formula; space group; functional; hole mass (in the ab plane) [m_e]; hole mass (along c) [m_e]
BaZn2V2O8; P-3; DFT (r2SCAN); 11; 3.8